Calculated properties

At the DFT (r2SCAN) level, Ge on Si's site next to a vacancy of N in β-Si3N4 (P63/m) (charge -1, on the N site with 3 Si at 1.73 to 1.74 Å) (remark: such values missed their lab check) shows an initial-state chemical shift of the N 1s binding energy with respect to the defect-free host, averaged over 2 atoms located 2.3 Å from the center of the defect of -0.73 eV, an initial-state N 1s core-level binding energy shift relative to the pristine crystal for an atom 2.4 Å from the defect center of -1.16 eV, an initial-state N 1s core-level binding energy shift relative to the pristine crystal for an atom 2.7 Å from the defect center of -0.44 eV, an initial-state N 1s core-level binding energy shift relative to the pristine crystal for an atom 2.9 Å from the defect center of -0.20 eV, an initial-state N 1s core-level binding-energy shift relative to the perfect crystal (single atom 3.0 Å from the defect center, lower value of the 2 inequivalent sites at that distance) of -0.38 eV and a N 1s BE(defective) − BE(pristine), initial state only, single atom, higher-valued of 2 kinds of site at 3.0 Å from the defect centre of -0.28 eV.